Computed values

Calculations on Ba3S2Se (P-3m1) with r2SCAN meta-GGA yield a θ_D from elastic constants of 239.6 K.
Calculations on YNi2In (R-3m) with DFT (PBEsol) yield a θ_D from elastic constants of 281.4 K.
Calculations on HgSnSe2 (P4/mmm) with DFT (PBEsol) yield a θ_D from elastic constants of 194.1 K.
With DFT (PBEsol), we obtain for Li2CaOS (P4/mmm) a θ_D from elastic constants of 628.5 K.
With DFT (PBEsol), we obtain for Pb2SiGe2C (P3m1) a θ_D from elastic constants of 230.5 K.
Calculations on Sr3NiO4 (R-3c) with DFT (PBEsol) yield a θ_D from elastic constants of 414.1 K.
Calculations on CaNi2Al (R-3m) with DFT (PBEsol) yield a θ_D from elastic constants of 365.7 K.
Calculations on Hf2WIn (P4/mmm) with AM05 yield a θ_D from elastic constants of 271.0 K.